When CaCuO2 in P4/mmm is calculated with r²SCAN, the magnetization M is 0.0 μB per atom.
When Mg4Ti3VN8 in R-3m is calculated with PBEsol (remark: the magnetic order is undecided), the magnetization M is 0.0 μB per atom.
When Co2Ni3In in Cm is calculated with r²SCAN (remark: the magnetic order is undecided), the magnetization M is 0.9 μB per atom.
When LiCrB2O4F2 in C2/c is calculated with r²SCAN+U, the magnetization M is 0.0 μB per atom.
When Ta2NiO4Se2 in Pm is calculated with r²SCAN+rVV10 (remark: the magnetic order is undecided), the magnetization M is 0.1 μB per atom.
When zinc-blende beryllium oxide is calculated with r²SCAN+rVV10, the magnetization M is 0.0 μB per atom.
We ran r²SCAN+U on CuFeSc2O5 in Pna2_1 (remark: the magnetic order is undecided) and found that its magnetization M is 0.0 μB per atom.
We ran r²SCANh on BaIn2O4 in P6_3/mmc and found that its magnetization M is 0.0 μB per atom.
When Cr2RuS5 in P21/c is calculated with r²SCAN+rVV10, the magnetization M is 0.0 μB per atom.
We ran HSE06 on Cu20Fe2O13 in C2 and found that its magnetization M is 0.0 μB per atom.
We ran r²SCAN on RuAl2Si in P21/c and found that its magnetization M is 0.0 μB per atom.
We ran r²SCAN+rVV10 on In2SiTe5 in C2221 and found that its magnetization M is 0.0 μB per atom.
We ran r²SCAN on Ni2TaSi in P6_3mc and found that its magnetization M is 0.0 μB per atom.
We ran r²SCAN on Mn2NiCu2 in P42/m and found that its magnetization M is 0.0 μB per atom.
We ran r²SCAN+rVV10 on AlGeSe in P2/m and found that its magnetization M is 0.0 μB per atom.
We ran r²SCAN on Be4P2S in I-4m2 and found that its magnetization M is 0.0 μB per atom.
We ran r²SCAN on LuNi7O12 in Im-3 and found that its magnetization M is 0.3 μB per atom.
We ran PBEsol on Nb3N in C222_1 and found that its magnetization M is 0.0 μB per atom.
We ran r²SCAN on Mg3O2 in P-3m1 and found that its magnetization M is 0.0 μB per atom.
We ran r²SCAN+rVV10 on Mn2Au2Te in P4/nmm and found that its magnetization M is 0.0 μB per atom.
We ran r²SCAN on SrTiNb2N5 in P2_1/m and found that its magnetization M is 0.0 μB per atom.
When 2H-tungsten diselenide in P6_3/mmc is calculated with r²SCAN+rVV10, the magnetization M is 0.0 μB per atom.
When Li6Mn2O5F3 in C2/m is calculated with r²SCAN+U, the magnetization M is 0.0 μB per atom.
When ZnScNb2N5 in Cm is calculated with r²SCAN, the magnetization M is 0.0 μB per atom.
When Mn4Fe3Sb3 in P-3m1 is calculated with r²SCAN+rVV10, the magnetization M is 0.0 μB per atom.
When Mg3TiO5 in P3 is calculated with r²SCAN, the magnetization M is 0.0 μB per atom.
We ran r²SCAN+U on NaFe21O32 in C2 and found that its magnetization M is 0.5 μB per atom.
When Co5Ga4 in I4/mmm is calculated with r²SCAN, the magnetization M is 0.3 μB per atom.
When GeTe2 in I-42d is calculated with r²SCAN+rVV10, the magnetization M is 0.0 μB per atom.
When TiTaN3 in P6_3/mmc is calculated with r²SCAN, the magnetization M is 0.0 μB per atom.
We ran r²SCAN on MnGaPo2 in P2_1/m and found that its magnetization M is 0.0 μB per atom.
We ran r²SCAN+rVV10 on Y4TiF16 in P21 and found that its magnetization M is 0.0 μB per atom.